NbAg (P4/nmm), -1% biaxial strain in the (001) plane / r2SCAN / DOS within ~0.2 eV of E_F 0.746 states/eV per atom / avg. Fermi velocity v_F 4.255 10⁵ m/s / strain energy 2.499 meV atom⁻¹ / mean in-plane stress (negative in compression) -2.325 GPa
Au₃Mg (Pm-3m, No. 221) / PBE / DOS within ~0.2 eV of E_F 0.325 states/eV per atom / avg. Fermi velocity v_F 10.62 10⁵ m/s / shear modulus (VRH average) 26.41 GPa / VRH-averaged elastic modulus E 73.42 GPa / stiffness matrix element C11 129.2 GPa / stiffness matrix element C12 102.6 GPa
Hf2Zr3Ga (P-6m2) / rSCAN / DOS within ~0.2 eV of E_F 0.757 states/eV per atom
FeRh₂Pd (P4mm, No. 99), cell parameters taken from FeCo₂Pd / TPSS / DOS within ~0.2 eV of E_F 1.177 states/eV per atom / avg. Fermi velocity v_F 3.273 10⁵ m/s / spin polarization near the Fermi level -5.61 % / maximum local spin moment 2.560 μB